Simulation summary

formula  space group  case  functional  remark  result
HfNb2O6  C222  -  PBE  -  DOS within ~0.2 eV of EF 0.611 states/eV per atom
RuNiPt2  P4/mmm  -  WC  -  DOS within ~0.2 eV of EF 1.552 states/eV per atom; average vF 2.955 10⁵ m/s
rock-salt tin antimonide  -  -  PBE  doubtful  DOS within ~0.2 eV of EF 0.497 states/eV per atom
LaNi2Ge2  I4/mmm  -  PBEsol  -  DOS within ~0.2 eV of EF 0.786 states/eV per atom
ScCu2  I4/mmm  +1.6% biaxial strain in the (001) plane  LDA  -  DOS within ~0.2 eV of EF 0.368 states/eV per atom; average vF 5.190 10⁵ m/s; strain energy per atom 4.190 meV/atom; avg. in-plane stress (+ = tension) 2.938 GPa
TaWSi4  C2/m  +1.2% biaxial strain in the (010) plane  rev-vdW-DF2  -  DOS within ~0.2 eV of EF 0.257 states/eV per atom
TaPtS4  P2/m  at 6 GPa  optB88-vdW  -  DOS within ~0.2 eV of EF 0.577 states/eV per atom
Co4HfTaSi4  Cmmm  on the lattice of Co4HfZrSi4  RPBE  -  DOS within ~0.2 eV of EF 0.586 states/eV per atom